Simulation summary

r2SCAN+rVV10 gives centrosymmetric tetragonal P42/nmc ZrO$_{2}$ with Se on 6.25% of the anion positions (stress-free, Zr32O60Se4 cell) (remark: this method missed its lab check; the tetragonal cell is distorted, and is tetragonal only on average) a total energy difference with respect to the polar Pca2_1 polymorph of 50.9 meV per formula unit. HSE06 on r2SCAN+rVV10 geometries predicts that tetragonal (P42/nmc) HfO$_{2}$ co-doped with 9.38 at.% Al and 9.38 at.% V (cation basis) (stress-free, one quasi-random Hf26Al3V3O64 cell) (remark: the same calculation in r2SCAN+rVV10 missed its lab check; the tetragonal cell is distorted, and is tetragonal only on average) has a total energy difference with respect to the polar Pca2_1 polymorph of -49.8 meV per formula unit. LDA predicts that tetragonal (P42/nmc) ZrO2 with Sc on 3.12% of the cation sites and H on 1.56% of the anion sites (stress-free, one quasi-random Zr31ScO63H cell) (remark: the same calculation in r2SCAN+rVV10 missed its lab check) has a total energy difference with respect to the polar Pca2_1 polymorph of 9.8 meV per formula unit. r2SCAN gives t-Hf$_{0.25}$Zr$_{0.75}$O$_{2}$:La (P42/nmc) with 6.25% La on the cation sublattice and 1.56% charge-compensating V_O on the O sublattice (stress-free, one quasi-random Zr23Hf7La2O63 cell) (remark: the same calculation in r2SCAN+rVV10 missed its lab check; the tetragonal cell has distorted in this method) a total energy difference with respect to the polar Pca2_1 polymorph of 12.9 meV per formula unit. r2SCAN+rVV10 predicts that Ga-substituted m-phase Hf$_{0.75}$Zr$_{0.25}$O$_{2}$ (P21/c) with a Ga cation fraction of 12.5% and a compensating O-vacancy fraction of 3.12% (stress-free, one quasi-random Hf21Zr7Ga4O62 cell) (remark: not checked against measurements) has a total energy difference with respect to the polar Pca2_1 polymorph of -17.5 meV per formula unit. r2SCAN+rVV10 predicts that antipolar o-Hf$_{0.75}$Zr$_{0.25}$O$_{2}$ (Pbca) with Si substituted at 3.12% of the cation sites (stress-free, one quasi-random Hf23Zr8SiO64 cell) (remark: not checked against measurements) has a total energy difference with respect to the polar Pca2_1 polymorph of -6.7 meV per formula unit. r2SCAN gives antipolar orthorhombic (Pbca) ZrO2 with Al on 12.5% of the cation sites and compensating vacancies on 3.12% of the O sites, with the dopants clustered on neighbouring sites (stress-free, Zr28Al4O62 cell) (remark: not checked against measurements) a total energy difference with respect to the polar Pca2_1 polymorph of 1.7 meV per formula unit. r2SCAN gives Ba,Ta co-doped antipolar orthorhombic Pbca HfO$_{2}$ with 6.25% Ba and 12.5% Ta on the cation sites (stress-free, one quasi-random Hf26Ta4Ba2O64 cell) (remark: not checked against measurements) a total energy difference with respect to the polar Pca2_1 polymorph of -15.8 meV per formula unit. HSE06 on r2SCAN+rVV10 geometries gives tetragonal (P42/nmc) Hf$_{0.5}$Zr$_{0.5}$O$_{2}$ co-doped with 9.38 at.% Y and 9.38 at.% V (cation basis) (stress-free, one quasi-random Hf13Zr13Y3V3O64 cell) (remark: the same calculation in r2SCAN+rVV10 missed its lab check; the polar phase is strongly distorted) a total energy difference with respect to the polar Pca2_1 polymorph of -25.7 meV per formula unit. LDA gives antipolar orthorhombic (Pbca) ZrO2 with Y on 12.5% of the cation sites and W on 6.25% of the cation sites (stress-free, one quasi-random Zr26Y4W2O64 cell) (remark: not checked against measurements) a total energy difference with respect to the polar Pca2_1 polymorph of -8.9 meV per formula unit. r2SCAN gives t-Hf$_{0.25}$Zr$_{0.75}$O$_{2}$:Sc (P42/nmc) with 6.25% Sc on the cation sublattice and 1.56% charge-compensating V_O on the O sublattice (stress-free, one quasi-random Zr23Hf7Sc2O63 cell) (remark: the same calculation in r2SCAN+rVV10 missed its lab check) a total energy difference with respect to the polar Pca2_1 polymorph of 25.1 meV per formula unit. r2SCAN+rVV10 gives sulfur-substituted monoclinic HfO$_{2}$, space group P21/c, with S on 1.56% of anion sites (stress-free, Hf32O63S cell) (remark: not checked against measurements) a total energy difference with respect to the polar Pca2_1 polymorph of -46.7 meV per formula unit.